First-principles data

gaseous sulfur hexafluoride (SF6), F atom (bonded to S; one of 6 alike), free molecule | r2SCAN+rVV10 | d(F–S): 1.57 angstrom